First-principles data

amorphous Ga-Zn oxide (Ga:Zn = 2:1), Ga atom (with a share of the trapped electrons; neighbours O at 1.95, 1.97 and 2.03 Å; nearest metal Zn at 2.41 Å; 1.56 Å from the defect) at an O vacancy (charge 0; the missing O was bonded to 2 Ga and 1 Zn; nearest metals Zn at 1.3 Å, Ga at 1.6 Å, Ga at 2.8 Å, Ga at 3.2 Å and Ga at 3.5 Å); HSE06 on r²SCAN geometries (remark: such values missed their lab check; a learned potential made the glass; includes a lasting rearrangement of the glass); quadrupole coupling C_Q of ⁷¹Ga: -32.9 MHz; field-gradient asymmetry η: 0.18
amorphous Ga-Zn oxide (Ga:Zn = 1:1), Ga atom (with a share of the trapped electrons; neighbours O at 1.84, 1.97 and 1.98 Å; nearest metal Zn at 2.65 Å; 1.62 Å from the defect) at an O vacancy (charge 0; the missing O was bonded to 1 Ga and 3 Zn; nearest metals Zn at 1.6 Å, Ga at 1.6 Å, Zn at 1.8 Å, Ga at 3.0 Å and Zn at 3.0 Å); LAK on r²SCAN geometries (remark: such values missed their lab check; a learned potential made the glass); quadrupole coupling C_Q of ⁷¹Ga: -24.6 MHz; field-gradient asymmetry η: 0.57
amorphous 1:2:1 indium-gallium-zinc oxide, Ga atom (bonded to 5 O; 3.64 Å from the defect) at an O vacancy (charge 0; the missing O was bonded to 1 In and 2 Ga; nearest metals Ga at 1.6 Å, In at 1.9 Å, Ga at 2.4 Å, Zn at 2.8 Å and In at 3.6 Å); LAK on r²SCAN geometries (remark: such values missed their lab check; a learned potential made the glass; the sign means little, as η is near 1); quadrupole coupling C_Q of ⁷¹Ga: 9.6 MHz
amorphous 2:3:1 indium-gallium-zinc oxide, Ga atom (bonded to 4 O at 1.80 to 1.86 Å) (the lower in coupling of 2 such), pristine structure from quench run 7; LAK on r²SCAN geometries (remark: such values missed their lab check; a learned potential made the glass); quadrupole coupling C_Q of ⁷¹Ga: -8.9 MHz
a-Ga₂O₃, Ga atom (bonded to 5 O at 1.90 to 2.03 Å), pristine structure from quench run 6; r²SCAN with semicore states (remark: such values missed their lab check; a learned potential made the glass); quadrupole coupling C_Q of ⁷¹Ga: 17.1 MHz
amorphous 2:1:3 indium-gallium-zinc oxide, Ga atom (bonded to 5 O; 3.63 Å from the defect) at an O vacancy holding one H (charge +1; as H on metal; the missing O was bonded to 1 In and 2 Zn; nearest metals Zn at 1.8 Å, In at 2.0 Å, Zn at 2.6 Å, Zn at 3.4 Å and Zn at 3.4 Å); HSE06 on r²SCAN geometries (remark: such values missed their lab check; a learned potential made the glass); quadrupole coupling C_Q of ⁷¹Ga: 16.2 MHz
indium gallium oxide (amorphous, 1 In per 5 Ga), Ga atom (with a share of the trapped electrons; neighbours O at 1.84, 1.90 and 1.94 Å; nearest metal Ga at 2.42 Å; 1.64 Å from the defect) at an O vacancy (charge 0; the missing O was bonded to 3 Ga; nearest metals Ga at 1.5 Å, Ga at 1.6 Å, Ga at 2.3 Å, In at 3.5 Å and Ga at 3.7 Å); LAK on r²SCAN geometries (remark: such values missed their lab check; a learned potential made the glass); quadrupole coupling C_Q of ⁷¹Ga: -21.2 MHz; field-gradient asymmetry η: 0.71
indium gallium oxide (amorphous, 2 In per 1 Ga), Ga atom (bonded to 5 O at 1.88 to 2.10 Å), pristine structure from quench run 5; r²SCAN with semicore states (remark: such values missed their lab check; a learned potential made the glass); quadrupole coupling C_Q of ⁷¹Ga: -18.4 MHz
amorphous In-Ga-Zn oxide (In:Ga:Zn = 3:1:1), Ga atom (bonded to 4 O at 1.82 to 1.86 Å), defect-free, quenched sample 6; LAK on r²SCAN geometries (remark: such values missed their lab check; a learned potential made the glass); quadrupole coupling C_Q of ⁷¹Ga: 18.2 MHz
indium gallium oxide (amorphous, 1 In per 2 Ga), Ga atom (bonded to 5 O at 1.82 to 2.31 Å), pristine structure from quench run 3; r²SCAN with semicore states (remark: such values missed their lab check; a learned potential made the glass); quadrupole coupling C_Q of ⁷¹Ga: -30.5 MHz
amorphous In-Ga-Zn oxide (In:Ga:Zn = 1:4:1), Ga atom (bonded to 4 O; 3.29 Å from the defect) at an O vacancy (charge +2; the missing O was bonded to 3 Ga; nearest metals Ga at 2.4 Å, Ga at 2.7 Å, Ga at 2.9 Å, Ga at 3.3 Å and Ga at 3.5 Å); LAK on r²SCAN geometries (remark: such values missed their lab check; a learned potential made the glass); quadrupole coupling C_Q of ⁷¹Ga: 23.5 MHz
gallium zinc oxide (amorphous, 5 Ga per 1 Zn), Ga atom (bonded to 5 O; 3.27 Å from the defect) at an O vacancy holding two H (charge 0; as two H on metals; the missing O was bonded to 3 Ga; nearest metals Ga at 1.9 Å, Ga at 2.1 Å, Ga at 2.6 Å, Ga at 3.0 Å and Ga at 3.4 Å); LAK on r²SCAN geometries (remark: such values missed their lab check; a learned potential made the glass); quadrupole coupling C_Q of ⁷¹Ga: -16.8 MHz
gallium zinc oxide (amorphous, 1 Ga per 2 Zn), Ga atom (bonded to 5 O; 3.16 Å from the defect) at an O vacancy holding one H (charge -1; as H on metal; the missing O was bonded to 1 Ga and 2 Zn; nearest metals Zn at 1.5 Å, Ga at 1.6 Å, Zn at 1.9 Å, Ga at 3.2 Å and Zn at 3.2 Å); DFT (r2SCAN) (remark: such values missed their lab check; a learned potential made the glass; metals trap two of the electrons, and in HSE06 such forms are almost never as stable as charge +1); quadrupole coupling C_Q of ⁷¹Ga: -25.1 MHz; field-gradient asymmetry η: 0.35
amorphous In-Ga oxide (In:Ga = 1:1), Ga atom (bonded to 5 O at 1.88 to 1.97 Å), defect-free, quenched sample 7; r²SCAN with semicore states (remark: such values missed their lab check; a learned potential made the glass); quadrupole coupling C_Q of ⁷¹Ga: 14.0 MHz
amorphous 3:2:1 indium-gallium-zinc oxide, Ga atom (neighbours O at 1.84, 1.85 and 1.89 Å; H at 1.53 Å; nearest metal In at 3.00 Å; 1.53 Å from the defect) at interstitial H (charge -1; as H on metal; nearest metals Ga at 1.5 Å, In at 2.3 Å, Ga at 3.4 Å, Ga at 3.7 Å and Zn at 3.8 Å); LAK on r²SCAN geometries (remark: such values missed their lab check; a learned potential made the glass; usually not the lowest form at this charge; includes a lasting rearrangement of the glass); quadrupole coupling C_Q of ⁷¹Ga: -29.7 MHz; field-gradient asymmetry η: 0.13
amorphous In-Ga-Zn oxide (In:Ga:Zn = 1:3:2), Ga atom (bonded to 4 O at 1.83 to 1.94 Å), defect-free, quenched sample 8; LAK on r²SCAN geometries (remark: such values missed their lab check; a learned potential made the glass); quadrupole coupling C_Q of ⁷¹Ga: -26.7 MHz